Compound & Case & Theory & Remark & Result \\
\hline
exchange reaction CuCl(g) + Al(C2H5)3(g) → Cu(C2H5)(g) + Al(C2H5)2Cl(g) & - & PBE0-D3(BJ)//ωB97X-D3(BJ) & not checked against measurements & ΔHTS (298 K, singlet, step 2 of 2, vs. separated reactants) -137.4 kJ mol⁻¹ \\
free pair of neutral silicon and iron atoms & lowest electronic state found, head-on collision, by centre-of-mass energy & scalar-relativistic MP2 & not checked against measurements & distance of closest approach at 100 eV 0.881 Å; distance of closest approach at 300 eV 0.671 Å; distance of closest approach at 1000 eV 0.4496 Å; distance of closest approach at 3000 eV 0.2973 Å \\
clean CoSi2(111) surface with Si–Co–Si trilayer termination & Cl atom (in Cl2In; bonded to In, and to Si of the surface) of reacted InCl3 (split into Cl2In (on Co and Si) and Cl (on Co and Si)), coverage 0.91 per nm² & r²SCAN on r²SCAN+rVV10 geometries & other products may be lower & ground-state Bader charge of Cl -0.71 e; q_Bader(Cl) with the core hole (hole charge included) -0.07 e; adsorbate's uptake of Bader electrons in response to core ionisation (overstates the charge transfer) 0.51 \\
reactant complex of the gas-phase reaction Ru(chd)(CO)2 + cyclo[NHSiH2NHSiH2] → RuH(cyclo[NSiH2NHSiH2])(chd)(CO)2 & singlet; second reactant: a molecular model of a silazane ring of two Si; surface modeled: silicon nitride; chd: 1,3-cyclohexadiene & r²SCAN-D4//ωB97X-D3(BJ) & not checked against measurements; a structure keeps a stray imaginary mode & enthalpy relative to the separated reactants at 298 K -122.2 kJ mol⁻¹ \\
elementary step CH* → C* + H* on TiN(100) (N/Ti-terminated) & - & rev-vdW-DF2 & not checked against measurements & reaction energy E_rxn, non-interacting separate adsorbates 1.04 eV \\
gallium-doped tetragonal Hf0.5Zr0.5O2 (space group P42/nmc) with Ga on 6.25% of its cation sites and compensating vacancies on 1.56% of its O sites & clamped to the polar phase's (111) plane at -3% biaxial strain, in its own lowest orientation, one quasi-random Hf15Zr15Ga2O63 cell & r²SCAN+rVV10 & this method missed its lab check; the tetragonal cell is distorted, and is tetragonal only on average & energy relative to the antipolar Pbca film -41.2 meV per formula unit \\
amorphous In-Ga-Zn oxide (In:Ga:Zn = 2:2:1) & O atom (bonded to 2 In and 1 Ga; 3.73 Å from the defect) at interstitial H (charge -1; as a hydroxyl; nearest metals Ga at 2.3 Å, In at 2.7 Å, Ga at 2.9 Å, In at 2.9 Å and Ga at 2.9 Å) & DFT-r2SCAN & not checked against measurements; a learned potential made the glass; metals trap two of the electrons, and in HSE06 such forms are almost never as stable as charge +1; without the cell's charged background, about 0.2 eV higher per unit of positive charge; with the core hole its sign may differ & ΔEB(O 1s, initial state) with respect to the pristine-film O average -0.11 eV; O 1s binding energy shift without final-state effects, relative to the same atom in the absence of the defect -0.01 eV \\
Cu at the Σ5 (001) twist boundary in face-centred cubic Rh & one solute atom per 0.72 nm² & RPBE & only its sign in r2SCAN was checked against measurements & change in ideal work of separation per segregant atom, Rice-Wang thermodynamic model, segregant at its most favourable site on either fracture surface (negative if embrittling) -0.30 eV \\